Compound, System, Functional, Remark, Result
layered hexagonal polymorph of ZnS with its layers kept planar, no applied stress or strain, DFT-LDA, -, unit-cell edge length a 3.906 Å; c lattice parameter 5.601 Å
CaTiO3-based perovskite alloy with 6 Sr on the Ca sublattice and 6 Hf on the Ti sublattice per 8 formula units, "one SQS supercell relaxed to zero stress, P1 symmetry, pseudocubic a ≤ b ≤ c", DFT-LDA, not checked against measurements, unit-cell edge length a 3.959 Å; b-axis length 3.968 Å; unit cell parameter c 3.998 Å; Vf.u. 62.81 Å^3